DFT results

| Formula | Symmetry | System | Method | Work function φ [eV] |
|---|---|---|---|---|
| ZrRhZn(130) surface | No. 63 | top layer Rh, then Zr | DFT (r2SCAN) | 3.88 |
| La3Ag2In4(20-1) surface | No. 12 | top layer a half layer of La, then Ag | DFT (r2SCAN) | 2.91 |
| Y8SiSe4S3(10-11) surface | No. 166 | top layer a half layer of Se2S2, then 2 Y | DFT (r2SCAN) | 4.35 |
| TaRhP | Pnma | (001) surface, ending in Ta over P | DFT (r2SCAN) | 4.36 |
| Dy3InN | Pm-3m | (111) surface, ending in Dy3In over N | DFT (r2SCAN) | 3.62 |
| CaMg4Ag(101) surface | No. 51 | top layer a half layer of Mg, then Ca | DFT (r2SCAN) | 3.23 |
| Ti2Ta2C3(100) surface | No. 12 | top layer C, then Ta | DFT (r2SCAN) | 5.58 |
| ScNiRu | Imma | (001) surface, ending in half a plane of Ni over Sc | DFT (r2SCAN) | 3.81 |
| CaAg | Cmcm | (010) surface, ending in Ca over Ag | DFT (r2SCAN) | 2.65 |
| TaW | Cmmm | (010) surface, ending in TaW over TaW | DFT (r2SCAN) | 4.87 |
| BaGaN(20-1) surface | No. 12 | top layer Ba, then Ba | DFT (r2SCAN) | 2.25 |
| SrLa3Te4 | Cmmm | (110) surface, ending in SrLa over 2 Te | r2SCAN+rVV10 | 3.28 |
| LuCu5(100) surface | No. 216 | top layer 2 Cu, then Lu | DFT (r2SCAN) | 4.34 |
| Mg6Ir(111) surface | No. 63 | top layer Mg, then Mg, Mg, Mg and Ir | DFT (r2SCAN) | 3.74 |
| Pt2Mo-type VNi2 | Immm | (001) surface, ending in Ni over V | DFT (r2SCAN) | 4.92 |
| Heusler TmAu2In(100) surface | - | top layer a half layer of Au, then TmIn | DFT (r2SCAN) | 4.31 |
| Sc8CoNi2(100) surface | No. 12 | top layer Sc, then Ni, Sc and Sc | DFT (r2SCAN) | 2.99 |
| Zr4AlC2(010) surface | No. 63 | top layer 2 Zr, then Zr | DFT (r2SCAN) | 3.46 |
| SrNb5Se8(001) surface | No. 12 | top layer Se, then Se and Se | DFT (r2SCAN) | 5.33 |
| CuNiS2(001) surface | No. 36 | top layer a half layer of S, then S and Cu | DFT (r2SCAN) | 5.80 |
| Nb6RhPd(111) surface | No. 200 | top layer Pd, then 3 Nb | DFT (r2SCAN) | 3.80 |
| LiBa2OsO6(111) surface | No. 225 | top layer BaO3, then Os | DFT (r2SCAN) | 3.61 |
| L21 Ni2VAl(100) surface | - | top layer VAl, then 2 Ni | DFT (r2SCAN) | 4.28 |
| TiTaGe2Sb2 | P4mm | (101) surface, ending in Sb over Ge | DFT (r2SCAN) | 4.71 |